{"compound": "Al3InBAs5", "space_group": "#160", "method": "mBEEF", "cell volume per atom [Å3/atom]": 22}
{"compound": "Al2TaC2", "space_group": "C2/m", "system": "C2/m order", "method": "HSE06", "calculated E_gap [eV]": 0.0}